{"formula": "K4TiS4", "sg": "#137", "xc": "r2SCAN+rVV10", "computed energy gap [eV]": 2.90}
{"formula": "CaAg4Al2", "sg": "#139", "xc": "r²SCAN", "minimum Al–Al interatomic distance [angstrom]": 2.72, "minimum Ag–Ag interatomic distance [angstrom]": 2.76, "Ca–Ag nearest-neighbor distance [angstrom]": 2.94}
{"formula": "BaSr2Po3", "sg": "#164", "xc": "r2SCAN+rVV10", "mh* (ab plane) [m₀]": 0.61, "m*h,∥c [m₀]": 0.59}
{"formula": "NiTe4O12", "sg": "#1", "xc": "r2SCAN+U", "Vzz at the Ni nucleus [×10²¹ V/m²]": 1.13, "EFG asymmetry parameter η at the Ni site": 0.23, "Ni quadrupolar coupling constant CQ (absolute value) [MHz]": 4.43, "highest NQR transition frequency for Ni [MHz]": 2.23}